At the r²SCAN+rVV10 level, hexagonal LaZn₅(0001) on top of hexagonal ruthenium(0001) shows an ideal work of separation of 4.25 J m⁻², a closest atomic contact across the interface of 2.62 Å and a work function difference (film minus the substrate) of -0.404 eV.
At the r²SCAN+rVV10 level, R-3m Bi3Se4(0001) on P63mc ZnS(10-10) [4H polytype], fit 3 (remark: this method failed a lab check: work of separation) shows an ideal work of separation of 0.364 J m⁻².
According to r²SCAN+rVV10, Pm-3m LuPd(110) on Ama2 Sr2SnS4(100), fit 2 (remark: this method failed a lab check: work of separation) has an ideal work of separation of 1.78 J m⁻².
According to r²SCAN+rVV10, body-centered cubic tungsten(110) on top of pyrochlore-type lanthanum zirconate (110) (remark: this method failed a lab check: work of separation) has an ideal work of separation of 1.12 J m⁻².
At the r²SCAN+rVV10 level, cubic titanium nitride (100) on top of orthorhombic InSbS₃(001) (remark: this method failed a lab check: work of separation) shows an ideal work of separation of 0.639 J m⁻².
At the r²SCAN+rVV10 level, rhombohedral nickel subsulfide (011̄2) on top of cubic zinc aluminate (110), fit 2 (remark: this method failed a lab check: work of separation) shows an ideal work of separation of 1.13 J m⁻².
At the r²SCAN+rVV10 level, monoclinic bismuth oxide (010) on top of hexagonal molybdenum ditelluride (0001) shows an ideal work of separation of 0.261 J m⁻², a closest atomic contact across the interface of 3.29 Å and an interface dipole (ID) of -0.0998 eV.
According to r²SCAN+rVV10, MgCu2-type ZrW₂(111) on top of hexagonal hafnium(0001) has an ideal work of separation of 6.28 J m⁻², a closest atomic contact across the interface of 2.87 Å and a work function difference (film minus the substrate) of 0.317 eV.